Computed values

CuPS3 (P42/mnm, #136), +3.6% uniaxial strain along [001]
functional: r2SCAN meta-GGA
remark: without LO-TO splitting
ω_max(Γ): 565 cm⁻¹

Al4P3As (I-42m, #121), +2.4% uniaxial strain along [001]
functional: DFT-LDA
E(ε) − E(0): 3.117 meV per atom
uniaxial stress σ (positive in tension): 2.099 GPa

In2B3P4As (R3m, #160)
functional: DFT-LDA
V/N: 15.6 Å^3/atom

Mo2WTa2 (I4mm, #107)
functional: r2SCAN meta-GGA
electrical resistivity at 300 K: 5.4 uOhm cm

Au5LaF8 (I-4m2, #119)
functional: PET-MAD-S 1.6 (machine-learned potential)
V/N: 18.2 Å^3/atom

InAu3Sb2 (I4/mmm, #139)
functional: rev-vdW-DF2
V/N: 23.9 Å^3/atom

Ru (ruthenium) (Pm-3n, #223)
functional: r2SCAN meta-GGA
lowest Γ-point phonon frequency excluding acoustic modes (imaginary reported as negative): 29.82 cm⁻¹

Al4GaSbAs4 (Imm2, #44), at 6 GPa
functional: PBE0
theoretical electronic band gap: 1.98 eV

Ca2RhPdGa (Imm2)
functional: GAM
V/N: 22.4 Å^3/atom

AlGaSc2N4 (I-4, #82), +1.6% biaxial strain in the (001) plane
functional: WC
theoretical min. direct gap: 2.883 eV

Ga2ZrHf (Amm2, #38)
functional: DFT (PBEsol)
B0: 129 GPa

NbV2N (C2/m)
functional: DFT (PBEsol)
B0: 237 GPa

Zr2PdIn (P4/mmm)
functional: rev-vdW-DF2
electronic density of states near the Fermi level (within about 0.2 eV): 0.831 states/eV per atom
⟨vF⟩: 3.681 10⁵ m/s

LuRbTe2 (P63/mmc, #194)
functional: r2SCAN meta-GGA
average electron effective mass: 0.47 m_e

2H-tantalum disulfide
functional: DFT-LDA
electronic density of states near the Fermi level (within about 0.2 eV): 0.795 states/eV per atom

VNiAs (P-62m)
functional: MACE-MPA-0 (machine-learned potential)
polycrystalline shear modulus in the Voigt-Reuss-Hill approximation: 77.35 GPa
isotropic Young's modulus in the Voigt–Reuss–Hill (VRH) scheme: 201.0 GPa
elastic constant C11: 263.5 GPa
elastic constant C12: 115.2 GPa
elastic constant C13: 121.8 GPa
elastic constant C33: 255.6 GPa